{"compound": "monoclinic InGaCm2O6", "space_group": "P21/c", "method": "DFT-r2SCAN", "formation energy [eV/atom]": -2.74}
{"compound": "tetragonal LiLaAl3", "space_group": "I-4m2", "method": "DFT-PBE", "formation energy [eV/atom]": -0.35}
{"compound": "rhombohedral Ac2MnVO6", "space_group": "R-3", "method": "r2SCAN+rVV10", "density [g/cm³]": 8.56, "cohesive energy [eV/atom]": 6.51}
{"compound": "cubic NaBeAlF6", "space_group": "F-43m", "method": "DFT-r2SCAN", "density [g/cm³]": 3.20, "cohesive energy [eV/atom]": 4.98}
{"compound": "triclinic RbTlBi2O4", "space_group": "P1", "method": "DFT-r2SCAN", "theoretical band gap [eV]": 2.25}
{"compound": "tetragonal Na2CrAs2", "space_group": "I-42d", "method": "DFT-r2SCAN", "volume [Å³/atom]": 23.1}
{"compound": "monoclinic NaAgF3", "space_group": "Cc", "method": "DFT-r2SCAN", "formation energy [eV/atom]": -1.97}
{"compound": "hexagonal Ca5Ir9B2Sb2", "space_group": "P-6m2", "method": "DFT-PBE", "formation energy [eV/atom]": -0.55}
{"compound": "orthorhombic NaIn(TeO3)2", "space_group": "Pbca", "method": "r2SCAN+rVV10", "bulk modulus [GPa]": 58}
{"compound": "FrRa2SbBr2", "space_group": "P63/mmc", "method": "r2SCAN+rVV10", "net magnetic moment [μB/atom]": 0.00}
{"compound": "monoclinic VBr5", "space_group": "C2/m", "method": "r2SCAN+D4", "lattice energy [kJ/mol]": 143.3}
{"compound": "hexagonal LaPt2B", "space_group": "P6222", "method": "DFT-r2SCAN", "shear modulus [GPa]": 35, "Young's modulus [GPa]": 97}
{"compound": "perovskite FeTiO3", "space_group": "Pnma", "method": "r2SCANh", "theoretical band gap [eV]": 0.98}
{"compound": "orthorhombic FeSI", "space_group": "I212121", "method": "r2SCAN+rVV10", "largest atomic moment [μB]": 3.32, "magnetisation [T]": 0.00, "lead of parallel spins over the best other order [meV per magnetic atom]": -523}
{"compound": "tetragonal ordered Rb0.5K1.5Se", "space_group": "P42/mcm", "method": "DFT-HSE06", "theoretical least direct gap [eV]": 2.84, "density [g/cm³]": 2.53}
{"compound": "hexagonal Co2As", "space_group": "P-62m", "method": "DFT-PBE", "volume [Å³/atom]": 12.1}